compound & space group & functional & net spin moment [μ_B/atom] \\
\hline
orthorhombic NiLiMnFe & Pmmm & PBE & 1.7 \\